Calculated properties

Crystal  System  Method  Remark  Result
gas-phase proton-transfer reaction GeCl2(OH)2 + H2O → GeCl(OH)3 + HCl  -  transition-state theory with Eckart tunneling on r2SCAN-D4//ωB97X-D3(BJ)  the same calculation in ωB97M-V missed its lab check on rates; part of the path wasn't followed, so the barrier may be higher  common logarithm of the high-pressure limiting rate coefficient in cm³ molecule⁻¹ s⁻¹ at 100 °C -20.5; common logarithm of the high-pressure limiting rate coefficient in cm³ molecule⁻¹ s⁻¹ at 200 °C -19.3; common logarithm of the high-pressure limiting rate coefficient in cm³ molecule⁻¹ s⁻¹ at 300 °C -18.4; common logarithm of the high-pressure limiting rate coefficient in cm³ molecule⁻¹ s⁻¹ at 400 °C -17.8
H-free a-SiO_xC_y with 9 at.% C (cell composition Si42C10O64)  reaction Si-C + HCl → Si-Cl + H-C of one molecule with one Si-C bond, at a representative 1.89 Å Si–C bond, with the attacked Si coordinated by 2 O and 2 C, and the leaving C by 4 Si at 84°, 103° and 112° to that bond  r2SCAN on r2SCAN+rVV10 geometries  the same calculation in r2SCAN+rVV10 missed its lab check on reaction energies; the glass is a bond-switching model; other bonds change too  overall reaction energy from the free gas molecule and guest-free glass to the product (negative if downhill) 2.22 eV